Calculations on RuO4 adsorbed on a full inhibitor layer of iodoethane (bound by EtI → C2H5* + I*; 2.7 per nm²) on Cu(111) (clean surface) (1.48 nm² supercell, gas pressure 10 Pa) with transition-state theory on rev-vdW-DF2//r²SCAN+rVV10 (remark: not checked against measurements; with estimated vibrations) yield a log10 θ_mol,eq (fractional, non-reactive) at 250 °C of 0.0.